triclinic C₁₆H₈BrClF₃NO (P1̄) by r²SCAN+rVV10 -> field gradient Vzz (Cl) 34.1 ×10²¹ V/m², field gradient's asymmetry (Cl) 0.10, quadrupole coupling size (Cl) 67.4 MHz, highest NQR line (Cl) 33.8 MHz
triclinic C₁₆H₂₈Co₂N₂O₂₂P₄ (P1̄) by HSE -> calculated band gap 3.5 eV
ZnBe2S3 (Fdd2) by r²SCAN shifted to the HSE06 gap -> refractive index at long wavelengths 2.26, electronic permittivity 5.10, refractive index at 589 nm 2.32, birefringence at long wavelengths 0.012, birefringence at 589 nm 0.014, Abbe number 28
Pt7InGe2 (I4/mmm) by r²SCAN -> colour CIELAB (L*) 82, colour CIELAB (a*) 0.00, colour CIELAB (b*) 2, colour CIELAB (C*) 2
monoclinic Zr₂Ti₂C₃ (C2/m) by r²SCAN -> resistivity times mean free path along worst axis 39.5 ×10⁻¹⁶ Ω m²
cubic MoGe (P2₁3) by r²SCAN -> plasma frequency 3.65 eV, rms Fermi velocity 3.43 ×10⁵ m/s, resistivity times mean free path 13.0 ×10⁻¹⁶ Ω m²
orthorhombic BaCuScTe₂Se (Cmcm) by HSE -> calculated least direct gap 1.51 eV, calculated band gap with spin-orbit coupling 0.82 eV, calculated least direct gap with spin-orbit coupling 1.31 eV
monoclinic RbKAsH (Cm) by HSE -> calculated band gap 1.8 eV